First-principles data

- RbNa(BH4)2 (P3m1): r²SCAN m_h* (ab plane) 10 m₀, c-axis hole effective mass 29 m₀
- AcMoO4 (I41/a): r²SCAN+U m_h* (ab plane) 13 m₀, c-axis hole effective mass 6.1 m₀
- K2Ca(CO3)2 (R-3m): r²SCAN m_h* (ab plane) 1.8 m₀, c-axis hole effective mass 15 m₀
- Li2Cd2TeO6 (C2/m): r²SCAN m_h* (∥ b) 3.3 m₀, hole mass along an axis tilted 7° from [101] 5.7 m₀, hole mass along an axis tilted 2° from [10−1] 11 m₀
- PZT 80/20 (P1): r²SCAN hole eff. mass (12° from bc-plane normal) 0.68 m₀, hole effective mass m_h* at 9° from [010] 1.3 m₀, effective mass of holes at 18° to the ab-plane normal 1.7 m₀
- Sr3YCoO6 (R-3c): r²SCAN+U m_h* (ab plane) 2.8 m₀, c-axis hole effective mass 2.8 m₀
- Rb3OsO5 (Cmcm): r²SCAN a-axis hole effective mass 18 m₀, c-axis hole effective mass 20 m₀
- C10H11N3O5 (P-1): r²SCAN+rVV10 hole eff. mass (23° from bc-plane normal) 2.8 m₀, hole mass along an axis tilted 6° from [111] 5.2 m₀, hole mass along an axis tilted 12° from [01−1] 29 m₀
- C22H28I2N4O2PtS2 (P-1): r²SCAN+rVV10 a-axis hole effective mass 7.3 m₀
- Cs2Cu2ZrS4 (C222): r²SCAN+rVV10 m_h* (∥ b) 3.0 m₀, a-axis hole effective mass 4.8 m₀, c-axis hole effective mass 6.9 m₀
- InCr5S8 (P1): r²SCAN hole effective mass at 10° from the normal to the ac plane 3.5 m₀, effective mass of holes at 29° to the a-axis 6.7 m₀, hole mass along an axis tilted 16° from [10−1] 14 m₀
- C20H18I2N2O6Pd (P-1): r²SCAN+rVV10 a-axis hole effective mass 1.4 m₀
- CsNaPdBi2 (Cmcm): r²SCAN+rVV10 c-axis hole effective mass 0.38 m₀, m_h* (∥ b) 1.2 m₀, a-axis hole effective mass 1.7 m₀
- K3TbGe3O8(OH)2 (Pnma): r²SCAN c-axis hole effective mass 9.6 m₀, a-axis hole effective mass 22 m₀, m_h* (∥ b) 42 m₀
- Ag2Be2F7 (C2/m): r²SCAN m_h* (∥ b) 3.1 m₀, hole eff. mass (2° from bc-plane normal) 43 m₀
- C12H8CdN2O4S (P-421m): r²SCAN+rVV10 m_h* (ab plane) 1.4 m₀
- AgBiO2 (P21/m): r²SCAN+rVV10 effective mass of holes at 17° to the c-axis 2.3 m₀, hole eff. mass (17° from bc-plane normal) 4.4 m₀, m_h* (∥ b) 5.2 m₀
- TlNbF6 (R-3): r²SCAN m_h* (ab plane) 2.6 m₀, c-axis hole effective mass 1.5 m₀
- Rb2RuBr2F4 (P-1): r²SCAN effective hole mass m_h parallel to [111] 3.1 m₀
- MnTiF6 (R-3): r²SCAN+U m_h* (ab plane) 9.0 m₀
- BaSrGdSbO6 (P-1): r²SCAN hole eff. mass (13° from bc-plane normal) 1.0 m₀, hole effective mass m_h* at 13° from [010] 2.1 m₀, c-axis hole effective mass 20 m₀
- BaAg2HfF8 (P2/m): r²SCAN m_h* (∥ b) 3.2 m₀, m_h* (⊥ ab plane) 16 m₀
- Ca2MgTeO6 (C2/m): r²SCAN m_h* (∥ b) 1.3 m₀, effective mass of holes at 2° to the c-axis 1.5 m₀, hole eff. mass (2° from bc-plane normal) 13 m₀
- C9H11BrN2O3 (P-1): r²SCAN+rVV10 a-axis hole effective mass 2.5 m₀, hole mass along an axis tilted 13° from [01−1] 9.2 m₀, hole effective mass at 21° from the normal to the ac plane 16 m₀